Calculated properties

crystal  space group  method  remark  formation energy referenced to the I4/mmm phases of Tl2CuCl2Br2 and In2CuCl2Br2 [meV per atom]
Tl3InCu2Cl4Br4  #38  PET-OMAD-S (machine-learned potential)  doubtful: the cell and its end members may not have kept one structure  -1.749